DFT results

r2SCAN+rVV10 run on CaMg5Sb4 (space group P-3m1) finished: static permittivity = 19.9
PBEsol, from the optical spectrum run on SrAu (space group Pm3̄m, no. 221), wavelength: 633, thickness: 10 finished: plasma energy of the free electrons = 6.19 eV
r²SCAN run on Pt₄Hg₂Si (space group P4/mmm, no. 123) finished: net moment = 0.00 μB per atom
r2SCAN+rVV10 run on Cs₃Hg₂Cl₇ (space group I4/mmm, no. 139) finished: density = 4.55 g/cm³, energy above competing phases = -1 meV/atom, cohesive energy = 2.73 eV/atom
r²SCAN run on ScNbB₄ (space group Pmmm, no. 47) finished: density = 5.30 g/cm³, energy above competing phases = 10 meV/atom, cohesive energy = 6.82 eV/atom, states at Fermi level = 0.11 per eV per atom
a learned potential, at 300 K with vibrations, on a structure that the potential relaxed and DFT didn't run on Na2PdC2 (space group P-3m1) finished: volume at 300 K with vibrations by a learned potential = 18.21 Å³ per atom
r2SCAN+rVV10 run on Ag₄CuI₄Br (space group I4̄, no. 82) finished: calculated band gap = 1.42 eV
r²SCAN run on LuAlO₃ (LuAP) (space group Pnma, no. 62) finished: calculated least direct gap = 6.78 eV
r2SCAN, of the electrons alone, at long wavelengths run on SrTiSiO₅ (space group C2/c, no. 15) finished: refractive index = 2.033, birefringence = 0.231
perturbation theory for the dielectric response (r2SCAN) run on K₂SiP₂ (space group Ibam, no. 72) finished: electronic permittivity behind the polarons = 5.04
r²SCAN run on CsGaSbBr₇ (space group Cm, no. 8) finished: density = 3.84 g/cm³, energy above competing phases = 17 meV/atom, cohesive energy = 2.65 eV/atom
r2SCAN+rVV10 run on TlScTe₂ (space group R3̄m, no. 166) finished: volume = 31.1 Å³ per atom
r²SCAN run on KB₄O₆F (space group R3, no. 146) finished: net moment = 0.00 μB per atom
HSE run on CsZnCl3 (space group Amm2) finished: calculated least direct gap = 5.18 eV
Boltzmann equation in PET-MAD, on a structure that the potential relaxed and DFT didn't run on LiP₄ (space group C2/m, no. 12), temperature: 300 finished: mean lattice thermal conductivity at 300 K by the Boltzmann equation in a learned potential = 8.93 W/(m K), lattice thermal conductivity in its best direction at 300 K by the Boltzmann equation in a learned potential = 19.50 W/(m K), lattice thermal conductivity in its worst direction at 300 K by the Boltzmann equation in a learned potential = 2.25 W/(m K), ratio of the best direction's lattice thermal conductivity to the worst's at 300 K by the Boltzmann equation in a learned potential = 8.65, mean lattice thermal conductivity with one isotope of each element at 300 K by the Boltzmann equation in a learned potential = 8.97 W/(m K), mean width of the phonons, as a share of their frequency, at 300 K by the Boltzmann equation in a learned potential = 1.9 %
HSE run on Li₂₈Te₁₇ (space group I4̄3m, no. 217) finished: calculated band gap = 1.58 eV
r²SCAN run on ZnGa₂TiN₄ (space group Pc, no. 7) finished: energy of formation = -0.83 eV per atom
r²SCAN run on Pd₃B (space group Pnma, no. 62) finished: root-mean-square Fermi velocity = 5.21 10⁵ m/s, ratio of the middle to the lowest plasma frequency = 1.3
r2SCAN+U run on HgMnO3 (space group R-3c) finished: energy of formation = -1.16 eV per atom
DFT-LDA run on LiGeSb (space group F4̄3m, no. 216) finished: volume = 19.6 Å³ per atom
GGA-PBEsol run on Ba₃Ca₂Au₂Te₂ (space group R3̄m, no. 166), wavelength: 633, thickness: 10 finished: least plasma energy over polarisations = 1.11 eV, width of the clear window above the lowest plasmon = 0.00 eV, reflectance at 633 nm = 41 %, plasmonic quality −ε1/ε2 at 633 nm = 0.54, lightness L* = 50, redness a* = 25
derived from perturbation theory for the dielectric response (r2SCAN) run on ZrBr₄ (zirconium tetrabromide) (space group P2₁/c, no. 14) finished: largest principal refractive index = 2.16, largest principal Born charge of Zr = 5.54 e
GGA-PBEsol run on K₄Cu₃Sn₂₀ (space group R3, no. 146) finished: net moment = 0.00 μB per atom
r2SCAN+rVV10 run on Ba₂HfSe₄ (space group I4/mmm, no. 139) finished: volume = 30.8 Å³ per atom